first transition state in the aqueous cleavage of the Si-Si bond of SiF3-Si(SiH3)3 (a cluster model of silicon) by water, 3 further explicit waters, in pure water, associative path; at this point: Si-O forms and H transfer by B3LYP-D4/C-PCM → interatomic distance r(Si-Si) for the bond to the departing group 2.348 Å, magnitude of the imaginary wavenumber 209 cm^-1, forming Si–O bond distance 2.258 Å, angle of the bond being formed to the leaving-group bond 178 degrees
first intermediate in the aqueous cleavage of the Si-Si bond of SiH2(OH)-Si(OH)3 (a cluster model of silicon) by HF, 3 further explicit waters, etchant at 1 mol/L, associative path; at this point: adduct by B3LYP-D4/C-PCM → interatomic distance r(Si-Si) for the bond to the departing group 2.348 Å, new-bond length d(Si–F) 2.036 Å, entering group–reaction centre–leaving group bond angle 87 degrees
transition state of the gas-phase oxidative addition Mo(CH2CHCH2)Cp(CO) + Si2H6 → Mo(CH2CHCH2)(SiH3)2Cp(CO), singlet path, step 2 of 2 by ωB97X-D3(BJ) → breaking Si–Si bond length 2.93 Å, Mayer bond order of the Si-Si bond cleaved in the reaction 0.15, Mo–Si distance for the shorter bond formed in the reaction 2.54 Å, Mayer bond order (MBO) of the shorter Mo–Si bond made in the reaction 0.80, Mo–Si distance for the longer bond formed in the reaction 2.55 Å, Mo-Si Mayer index, longer of the reaction's new bonds 0.78
second intermediate in the aqueous cleavage of the Si-Si bond of SiHF2-SiH3 (a cluster model of silicon) by OH⁻, 3 further explicit waters, etchant at 1 mol/L, associative path; at this point: with the bond broken and a new group on the center by B3LYP-D4/C-PCM → interatomic distance r(Si-Si) for the bond to the departing group 4.143 Å, new-bond length d(Si–O) 1.597 Å, entering group–reaction centre–leaving group bond angle 90 degrees
the first transition state in the aqueous oxidation of the Si-Si bond of Si(OH)3-SiH3 (a cluster model of silicon) by H2O2 with HCl, 3 further explicit waters, etchant at 1 mol/L, its parts already together, multistep oxidation; at this point: Si-O forms by B3LYP-D4/C-PCM → interatomic distance r(Si-Si) for the bond to the departing group 2.343 Å, magnitude of the imaginary wavenumber 70 cm^-1, forming Si–O bond distance 2.268 Å, angle of the bond being formed to the leaving-group bond 84 degrees
first transition state in the aqueous cleavage of the Si-Si bond of SiH3-SiH3 (a cluster model of silicon) by HF, 3 further explicit waters, etchant at 1 mol/L, associative path; at this point: Si-F forms and 2 H transfers by B3LYP-D4/C-PCM → interatomic distance r(Si-Si) for the bond to the departing group 2.342 Å, magnitude of the imaginary wavenumber 203 cm^-1, forming Si–F bond distance 1.985 Å, angle of the bond being formed to the leaving-group bond 91 degrees
the third transition state in the aqueous cleavage of the Si-Si bond of Si(OH)2-Si on an edge of a ten-atom cage cut from silicon and capped with H, as on a (100) face (a cluster model of silicon) by OH⁻, 3 further explicit waters, etchant at 1 mol/L, associative path; at this point: H transfer by B3LYP-D4/C-PCM → interatomic distance r(Si-Si) for the bond to the departing group 4.218 Å, magnitude of the imaginary wavenumber 1236 cm^-1
first transition state in the aqueous cleavage of the Si-Si bond of Si(OH)2F-SiH3 (a cluster model of silicon) by HF, 3 further explicit waters, etchant at 1 mol/L, associative path; at this point: Si-F forms and 2 H transfers by B3LYP-D4/C-PCM → interatomic distance r(Si-Si) for the bond to the departing group 2.332 Å, magnitude of the imaginary wavenumber 151 cm^-1, forming Si–F bond distance 2.274 Å, angle of the bond being formed to the leaving-group bond 78 degrees
vapor-phase conversion of IrCl(CO)3 into Ir(SiH3)2Cl(CO)3 via Si2H6 oxidative addition by ωB97X-D3(BJ) → r(Si···Si) in the product, broken bond 3.32 Å, Mayer bond order of the broken Si–Si bond in the product 0.07, Ir-Si distance (shorter new bond in the product) 2.39 Å, Ir-Si Mayer bond order (shorter new bond in the product) 0.77, Ir-Si distance (longer new bond in the product) 2.43 Å, Ir-Si Mayer bond order (longer new bond in the product) 0.67
first intermediate in the aqueous cleavage of the Si-Si bond of Si(SiH3)2(OH)-SiH3 (a cluster model of silicon) by F⁻ with NH4⁺, 3 further explicit waters, etchant at 1 mol/L, its parts already together, associative path; at this point: adduct by B3LYP-D4/C-PCM → interatomic distance r(Si-Si) for the bond to the departing group 2.342 Å, new-bond length d(Si–F) 2.277 Å, entering group–reaction centre–leaving group bond angle 77 degrees
first intermediate in the aqueous cleavage of the Si-Si bond of Si(OH)3-SiH3 (a cluster model of silicon) by OH⁻, 3 further explicit waters, etchant at 1 mol/L, associative path; at this point: adduct by B3LYP-D4/C-PCM → interatomic distance r(Si-Si) for the bond to the departing group 2.371 Å
second transition state in the aqueous cleavage of the Si-Si bond of Si(OSiH3)(SiH3)2-SiH3 (a cluster model of silicon under its native oxide) by HF2⁻, 3 further explicit waters, etchant at 1 mol/L, direct path with no adduct; at this point: 2 H transfers by B3LYP-D4/C-PCM → interatomic distance r(Si-Si) for the bond to the departing group 4.084 Å, magnitude of the imaginary wavenumber 758 cm^-1
second transition state in the aqueous cleavage of the Si-Si bond of Si(SiH3)(OH)2-SiH3 (a cluster model of silicon) by water (helped by ethylenediamine), 3 further explicit waters, etchant at 1 mol/L, associative path; at this point: Si-Si breaks by B3LYP-D4/C-PCM → interatomic distance r(Si-Si) for the bond to the departing group 2.944 Å, magnitude of the imaginary wavenumber 109 cm^-1
intermediate in the aqueous oxidation of the Si-Si bond of SiH2(OH)-Si(GeH3)3 (a cluster model of SiGe) by HO2⁻, 3 further explicit waters, etchant at 1 mol/L, multistep oxidation; at this point: adduct by B3LYP-D4/C-PCM → interatomic distance r(Si-Si) for the bond to the departing group 2.388 Å
second transition state in the aqueous oxidation of the Si-Si bond of SiHF2-SiH3 (a cluster model of silicon) by H2O2, 3 further explicit waters, etchant at 1 mol/L, multistep oxidation; at this point: Si-O forms, Si-Si breaks, O-O breaks and H transfer by B3LYP-D4/C-PCM → interatomic distance r(Si-Si) for the bond to the departing group 2.448 Å, magnitude of the imaginary wavenumber 311 cm^-1
the transition state in the aqueous oxidation of the Si-Si bond of Si(OH)3-SiH2BH3⁻ (a cluster model of boron-doped silicon) by peracetic acid, 3 further explicit waters, etchant at 1 mol/L, one-step oxidation; at this point: 2 Si-O bonds form, Si-Si breaks, O-O breaks and 2 H transfers by B3LYP-D4/C-PCM → interatomic distance r(Si-Si) for the bond to the departing group 2.415 Å, magnitude of the imaginary wavenumber 539 cm^-1, forming Si–O bond distance 2.174 Å, angle of the bond being formed to the leaving-group bond 75 degrees
an intermediate of the gas-phase oxidative addition Co(CO)2(NO) + Si2H6 → Co(SiH3)2(CO)2(NO), singlet, with both the old and the new bonds by ωB97X-D3(BJ) (remark: spin-contaminated) → breaking Si–Si bond length 2.76 Å, Mayer bond order of the Si-Si bond cleaved in the reaction 0.32, Co–Si distance for the shorter bond formed in the reaction 2.31 Å, Mayer bond order (MBO) of the shorter Co–Si bond made in the reaction 0.66, Co–Si distance for the longer bond formed in the reaction 2.32 Å, Co-Si Mayer index, longer of the reaction's new bonds 0.67
third transition state in the aqueous cleavage of the Si-Si bond of Si(SiH3)(OH)2-SiH3 (a cluster model of silicon) by OH⁻ with N(CH3)4⁺, 3 further explicit waters, etchant at 1 mol/L, its parts already together, associative path; at this point: H transfer by B3LYP-D4/C-PCM → interatomic distance r(Si-Si) for the bond to the departing group 4.117 Å, magnitude of the imaginary wavenumber 1058 cm^-1
second transition state in the aqueous oxidation of the Si-Si bond of SiF3-Si(SiH3)3 (a cluster model of silicon) by H2O2, 3 further explicit waters, etchant at 1 mol/L, multistep oxidation; at this point: Si-O forms, Si-Si breaks, O-O breaks and H transfer by B3LYP-D4/C-PCM → interatomic distance r(Si-Si) for the bond to the departing group 2.457 Å, magnitude of the imaginary wavenumber 368 cm^-1
transition state of the gas-phase reaction Ru(C2H5)Cp(CO) + Si(OH)3(Si(OH)3) → Ru(Si(OH)3)2(C2H5)Cp(CO), singlet path; second reactant: a molecular model of an oxygen vacancy, which is an Si-Si bond; surface modeled: silica by ωB97X-D3(BJ) → d(Si–Si) of the breaking bond 2.37 Å, Mayer bond order for the silicon–silicon bond being cleaved 0.78, Ru-Si distance (shorter forming bond) 2.88 Å, Ru-Si Mayer bond order (shorter forming bond) 0.28, Ru-Si distance (longer forming bond) 2.97 Å, Ru-Si Mayer bond order (longer forming bond) 0.18
first transition state in the aqueous cleavage of the Si-Si bond of SiHF2-SiH3 (a cluster model of silicon) by HF, 3 further explicit waters, etchant at 1 mol/L, associative path; at this point: Si-F forms and 2 H transfers by B3LYP-D4/C-PCM → interatomic distance r(Si-Si) for the bond to the departing group 2.343 Å, magnitude of the imaginary wavenumber 77 cm^-1, forming Si–F bond distance 2.497 Å, angle of the bond being formed to the leaving-group bond 76 degrees
aqueous SiHF2-SiH3, before any attack on the bond shown by the dash by B3LYP-D4/C-PCM → interatomic distance r(Si-Si) for the bond to the departing group 2.346 Å
second intermediate in the aqueous cleavage of the Si-Si bond of Si(OSiH3)3-SiH3 (a cluster model of silicon under its native oxide) by F⁻, 3 further explicit waters, etchant at 1 mol/L, associative path; at this point: with the bond broken and a new group on the center by B3LYP-D4/C-PCM → interatomic distance r(Si-Si) for the bond to the departing group 4.106 Å, new-bond length d(Si–F) 1.607 Å, entering group–reaction centre–leaving group bond angle 168 degrees
the second transition state in the aqueous cleavage of the Si-Si bond of Si(OH)3-SiH3 (a cluster model of silicon) by water, 6 further explicit waters, in pure water, associative path; at this point: Si-Si breaks and H transfer by B3LYP-D4/C-PCM → interatomic distance r(Si-Si) for the bond to the departing group 3.083 Å, magnitude of the imaginary wavenumber 129 cm^-1